Computed values

formula, symmetry, functional, result
CaHgCdF6, P42nm, r2SCAN, electron density of states mass 0.57 m_e; effective density of conduction states at 300 K 1.1e+19 per cm³; distance to the next conduction band 0.92 eV; hole mass 3.6 m_e; hole density of states mass 14 m_e; effective density of valence states at 300 K 1.3e+21 per cm³
InCrI6, C2, r2SCAN+U+rVV10 shifted to the HSE06 gap, refractive index at 589 nm (at 30° from c) 2.70; refractive index at 589 nm (at 29° from a) 2.81; refractive index at 589 nm (at 27° from b) 2.84